r²SCAN+rVV10 run on anatase TiO2 (110) (bulk I41/amd, free-standing slab, 12 cation layers), H2O adsorbed on both faces, 3 per 25 Å² on each (remark: not checked against measurements; some molecules are loosely bound and turn easily; sensitive to the arrangement of H) finished: average bond length in cation layer 7 from the surface with the higher vacuum level = 1.945 angstrom, average bond length in cation layer 8 from the surface with the higher vacuum level = 1.944 angstrom, average bond length in cation layer 9 from the surface with the higher vacuum level = 1.946 angstrom, average bond length in cation layer 10 from the surface with the higher vacuum level = 1.943 angstrom, average bond length in cation layer 11 from the surface with the higher vacuum level = 1.952 angstrom, average bond length in cation layer 12 from the surface with the higher vacuum level = 1.931 angstrom
r²SCAN+rVV10 run on vacuum-separated Hf0.5Zr0.5O2 (111) slab containing 10 cation planes and constructed from the non-centrosymmetric orthorhombic structure (space group Pca2_1), polar axis: c, ordering: alternate Hf and Zr planes, cell area: 45 Å², adsorbed per face: 4 H2O/cell, positive-to-negative face transfer: 1 H⁺/cell (remark: not checked against measurements) finished: avg. bond length (cation layer no. 7 from the +P surface) = 2.140 angstrom, avg. bond length (cation layer no. 8 from the +P surface) = 2.140 angstrom, avg. bond length (cation layer no. 9 from the +P surface) = 2.139 angstrom, avg. bond length (cation layer no. 10 from the +P surface) = 2.141 angstrom